Formula & Symmetry & Case & Functional & Remark & Result \\
\hline
Hf$_{3}$ZrS$_{5}$Se$_{3}$ & Pm & chlorine-for-sulfur substitution (site 3 of 5), substitution level 1/10 & PBE+D3(BJ) & doubtful & total spin magnetic moment of the cell 0.322 μ_B; largest local spin magnetic moment μ$_{spin}$ 0.065 μ_B \\
chalcopyrite-type ZnSiP$_{2}$ & - & neutral zinc vacancy defect, 32-atom supercell & WC & doubtful: the moment doesn't fit the electron count, so bands are partly filled on this k-mesh & total spin magnetic moment of the cell 0.591 μ_B; largest local spin magnetic moment μ$_{spin}$ 0.116 μ_B \\
Mg$_{2}$BeZn$_{2}$S$_{5}$ & R3m & chlorine-for-sulfur substitution (next to 1 Be and 3 Zn), substitution level 1/20 & DFT (LDA) & doubtful & total spin magnetic moment of the cell 0.000 μ_B; largest local spin magnetic moment μ$_{spin}$ 0.000 μ_B \\
MgZnO$_{2}$ & P3m1 & nitrogen-for-oxygen substitution (next to 3 Mg and 1 Zn), doped with 16.7% nitrogen and biaxially strained by +0.8% in the (0001) plane & DFT-PBEsol & - & total spin magnetic moment of the cell 1 μ_B; largest local spin magnetic moment μ$_{spin}$ 0.233 μ_B \\
BN & - & neutral boron vacancy defect in a sheet, 32-atom supercell & DFT (LDA) & - & total spin magnetic moment of the cell 3 μ_B; largest local spin magnetic moment μ$_{spin}$ 0.808 μ_B \\
α-HfNBr & - & neutral bromine vacancy defect, 24-atom supercell & optB88-vdW & - & total spin magnetic moment of the cell 1 μ_B; largest local spin magnetic moment μ$_{spin}$ 0.339 μ_B \\
Ta$_{2}$VO$_{6}$ & P4$_{2}$/mnm & neutral vanadium-on-tantalum antisite defect, 36-atom supercell & DFT-PBE & - & total spin magnetic moment of the cell 12 μ_B; largest local spin magnetic moment μ$_{spin}$ 2.143 μ_B \\
CaF2 & Fm-3m & O substituting for F, 1 in 32 & DFT-PBEsol & - & total spin magnetic moment of the cell 1 μ_B; largest local spin magnetic moment μ$_{spin}$ 0.789 μ_B \\
MgCo$_{2}$S$_{4}$ & Fd$\bar{3}$m & arsenic-for-sulfur substitution, substitution level 1/16 & DFT (LDA) & doubtful & total spin magnetic moment of the cell 0.456 μ_B; largest local spin magnetic moment μ$_{spin}$ 0.085 μ_B \\
In2Al3AsSb4 & Cm & neutral Sb-on-Al antisite (site 1 of 3), 30-atom cell & DFT-PBE & doubtful & total spin magnetic moment of the cell 0.220 μ_B; largest local spin magnetic moment μ$_{spin}$ 0.017 μ_B \\
Cs$_{2}$PbO$_{3}$ & Cmc2$_{1}$ & antimony-for-lead substitution, substitution level 1/6 & r²SCAN+rVV10 & doubtful: the moment doesn't fit the electron count, so bands are partly filled on this k-mesh & total spin magnetic moment of the cell 0.506 μ_B; largest local spin magnetic moment μ$_{spin}$ 0.071 μ_B \\
In2GaAlO6 & R3 & Hg substituting for Al, 1 in 4 & r²SCAN+rVV10 & - & total spin magnetic moment of the cell 1 μ_B; largest local spin magnetic moment μ$_{spin}$ 0.192 μ_B \\
ZnSiN$_{2}$ & Cm & gold-for-zinc substitution, +3% biaxial strain in the (11$\bar{2}$0) plane (indexed on the ordered cell), 25% Au doping & DFT-PBE & doubtful: the moment doesn't fit the electron count, so bands are partly filled on this k-mesh & total spin magnetic moment of the cell 0.880 μ_B; largest local spin magnetic moment μ$_{spin}$ 0.164 μ_B \\
Mo4SSe3Te4 & P3m1 & Fe substituting for Mo (next to 6 Te), 1 in 16 & r²SCAN+rVV10 & - & total spin magnetic moment of the cell 2 μ_B; largest local spin magnetic moment μ$_{spin}$ 2.602 μ_B \\
MgCd$_{2}$ZnS$_{4}$ & P3m1 & manganese-for-zinc substitution, substitution level 1/4 & DFT-PBEsol & - & total spin magnetic moment of the cell 5 μ_B; largest local spin magnetic moment μ$_{spin}$ 4.020 μ_B \\
Hf$_{3}$ZrO$_{8}$ & Amm2 & niobium-for-hafnium substitution (site 2 of 2), substitution level 1/6 & LAK & - & total spin magnetic moment of the cell 1 μ_B; largest local spin magnetic moment μ$_{spin}$ 0.781 μ_B \\
wurtzite GaN & P63mc & neutral Ga vacancy, 36-atom cell & DFT-PBEsol & doubtful & total spin magnetic moment of the cell 3 μ_B \\
α-cadmium sulphate & - & neutral Cd vacancy defect (v_Cd), supercell size: 24 atoms & DFT (LDA) & - & total spin magnetic moment of the cell 2 μ_B; largest local spin magnetic moment μ$_{spin}$ 0.328 μ_B \\
Cd$_{4}$ZnS$_{3}$Se$_{2}$ & R3m & aluminum-for-cadmium substitution (site 2 of 4), 8.33% Al-doped & DFT-PBEsol & doubtful & total spin magnetic moment of the cell 0.274 μ_B; largest local spin magnetic moment μ$_{spin}$ 0.009 μ_B \\
hexagonal perovskite CsMgCl$_{3}$ & - & neutral interstitial copper atom, 30-atom supercell & PBEsol+D3 & doubtful: the moment doesn't fit the electron count, so bands are partly filled on this k-mesh & total spin magnetic moment of the cell 0.750 μ_B; largest local spin magnetic moment μ$_{spin}$ 0.343 μ_B \\
Sr3In6PbAs5 & P31m & close pair & DFT-PBEsol & doubtful & total spin magnetic moment of the cell 0.194 μ_B; largest local spin magnetic moment μ$_{spin}$ 0.020 μ_B; pair association energy (negative favors association) -0.184 eV \\
ScAlO$_{3}$ & Cm & titanium-for-scandium substitution (4-fold site), 25% Ti-doped & DFT-PBE & - & total spin magnetic moment of the cell 1 μ_B; largest local spin magnetic moment μ$_{spin}$ 0.651 μ_B \\
Bi$_{2}$O$_{2}$Se & I4/mmm & phosphorus-for-selenium substitution, substitution level 1/5 & r²SCANh & doubtful & total spin magnetic moment of the cell 1 μ_B \\
Ag4SSe & Amm2 & Bi substituting for S, 1 in 4 & DFT-PBE & doubtful & total spin magnetic moment of the cell 0.075 μ_B; largest local spin magnetic moment μ$_{spin}$ 0.012 μ_B \\
zinc-blende CdSe & - & neutral cadmium vacancy defect, 32-atom supercell & DFT-PBE & doubtful & total spin magnetic moment of the cell 0.206 μ_B; largest local spin magnetic moment μ$_{spin}$ 0.020 μ_B \\
TiSnS$_{4}$ & P3m1 & antimony-for-tin substitution, substitution level 1/4 & r²SCAN+rVV10 & doubtful: the moment doesn't fit the electron count, so bands are partly filled on this k-mesh & total spin magnetic moment of the cell 0.777 μ_B; largest local spin magnetic moment μ$_{spin}$ 0.103 μ_B \\
Mg$_{2}$HfSiO$_{6}$ & R3 & neutral magnesium-on-silicon antisite defect, 40-atom supercell & DFT-PBEsol & - & total spin magnetic moment of the cell 2 μ_B; largest local spin magnetic moment μ$_{spin}$ 0.149 μ_B \\
cubic SrTiO3 & Pm-3m & In substituting for Ti, 25% In & DFT (LDA) & doubtful & total spin magnetic moment of the cell 0.000 μ_B; largest local spin magnetic moment μ$_{spin}$ 0.000 μ_B \\
SrAu2O4 & I41/a & neutral Au interstitial, 28-atom cell & DFT-PBE & doubtful: the moment doesn't fit the electron count, so bands are partly filled on this k-mesh & total spin magnetic moment of the cell 0.850 μ_B; largest local spin magnetic moment μ$_{spin}$ 0.126 μ_B \\
Sb$_{4}$S$_{3}$Te$_{3}$ & - & iodine-for-tellurium substitution (site 1 of 3) in a sheet, substitution level 1/6 & r²SCAN+D4 & doubtful & total spin magnetic moment of the cell 0.333 μ_B; largest local spin magnetic moment μ$_{spin}$ 0.026 μ_B \\
Sn3Ge3N8 & P-6 & neutral Sn vacancy, 28-atom cell & DFT-PBEsol & - & total spin magnetic moment of the cell 4 μ_B; largest local spin magnetic moment μ$_{spin}$ 0.887 μ_B \\
rhombohedral perovskite LaGaO$_{3}$ & - & neutral gallium vacancy defect, 30-atom supercell & DFT-PBEsol & - & total spin magnetic moment of the cell 3 μ_B; largest local spin magnetic moment μ$_{spin}$ 0.346 μ_B \\